With r2SCAN+rVV10, we obtain for TlAlTe<sub>2</sub> [I4/mcm] a formation energy per atom of -0.55 eV per atom. With r2SCAN+rVV10, we obtain for CdZn2InTe4 [R3m] a formation energy per atom of -0.46 eV per atom. Calculations on LiNiCrF<sub>6</sub> [P4<sub>2</sub>nm] with r2SCAN+U yield a formation energy per atom of -2.85 eV per atom. Calculations on V5O12 [P-1] with DFT (r2SCAN) yield a formation energy per atom of -2.46 eV per atom. Calculations on Li<sub>3</sub>BAs<sub>2</sub>Se<sub>8</sub> [P1] with DFT (r2SCAN) yield a formation energy per atom of -0.46 eV per atom. Calculations on Co<sub>2</sub>MnS<sub>4</sub> [Imma] with DFT (PBE) yield a formation energy per atom of -0.49 eV per atom. Calculations on Cs<sub>2</sub>MnCl<sub>4</sub> [I4/mmm] with r2SCAN+U yield a formation energy per atom of -2.05 eV per atom. In the lab, Cs2MnCl4 (phase not stated) shows a formation enthalpy of -333.8 kcal/mol (298 K, solution calorimetry). Calculations on La<sub>2</sub>Os<sub>2</sub>I [P6<sub>3</sub>/mmc] with r2SCAN+rVV10 yield a formation energy per atom of -0.66 eV per atom. Calculations on MgVO2 [P-1] (no spin) with DFT (r2SCAN) yield a formation energy per atom of -2.40 eV per atom. Calculations on Rb<sub>2</sub>Na<sub>4</sub>(O<sub>2</sub>)<sub>3</sub> [P-6m2] with hybrid DFT (HSE06) yield a formation energy per atom of -1.00 eV per atom. With DFT (r2SCAN), we obtain for CuAlGeS<sub>4</sub> [I-4] a formation energy per atom of -0.73 eV per atom. Calculations on Ga2Te5 [I4/m] with r2SCAN+rVV10 yield a formation energy per atom of -0.29 eV per atom. With r2SCAN+U, we obtain for CrV<sub>2</sub>O<sub>6</sub> [P4<sub>2</sub>nm] a formation energy per atom of -2.36 eV per atom. Calculations on Li5Zn4Pb [C2] with DFT (r2SCAN) yield a formation energy per atom of -0.25 eV per atom. With DFT (r2SCAN), we obtain for Rb<sub>3</sub>Ni<sub>2</sub>Br<sub>7</sub> [I4/mmm] a formation energy per atom of -1.32 eV per atom. With DFT (PBE), we obtain for Ca2MnTaO6 [P21/c] a formation energy per atom of -2.70 eV per atom.